First-principles data

Pt15MnSe16 (Fmm2); r2SCAN; bulk modulus: 105 GPa
Ta2Zr4C5 (C2/m); r2SCAN; bulk modulus: 221 GPa
Rh7Y4As6 (Im-3m); r2SCAN; bulk modulus: 148 GPa
Ni2CaGe (P6_3/mmc); r2SCAN; bulk modulus: 82 GPa
Sc4Se3S (Cmmm); r2SCAN+rVV10; bulk modulus: 94 GPa
MnLi2SiS4 (I-4); r2SCAN; bulk modulus: 45 GPa
Ge3TeSe2 (Cmc2_1); r2SCAN+rVV10; bulk modulus: 30 GPa
Cd4SrGe2 (Cmmm); r2SCAN; bulk modulus: 56 GPa
NaGeNbO5 (P2_1/c); r2SCAN+rVV10; bulk modulus: 84 GPa
Dy2AsS (Pmmn); r2SCAN+rVV10; bulk modulus: 95 GPa
KCrPO4F (Pna2_1); r2SCAN+U; bulk modulus: 87 GPa
Ru2B3 (P63/mmc); LDA; bulk modulus: 337 GPa
AuCd-type PtNb; r2SCAN; bulk modulus: 241 GPa
HfTi3C4 (Cmmm); r2SCAN; bulk modulus: 255 GPa
SnPtY (P-62m); r2SCAN; bulk modulus: 119 GPa
VCoMg30O32 (P4/mmm); r2SCAN+U; bulk modulus: 168 GPa